DFT results

cubic BaMgO$_6$SrTe in F-43m
functional: DFT (r2SCAN)
thermal expansion contribution to the band gap temperature coefficient at 300 K: -0.31 meV/K
zero-point lattice expansion (ZPLE) contribution to the band gap ZPR: -71 meV
thermal expansion (TE) correction to the static-lattice bandgap at 300 K: -133 meV

antifluorite GeMg$_2$
functional: DFT (r2SCAN)
temperature coefficient of the band gap at 300 K: -0.13 meV/K
zero-point motion correction to the bandgap: -32 meV
band gap renormalization at 300 K: -57 meV
band gap shift ΔE$_g$ at 300 K relative to 0 K: -25 meV
average electronic contribution to the dielectric constant: 13.00
measured: electronic permittivity = 13.9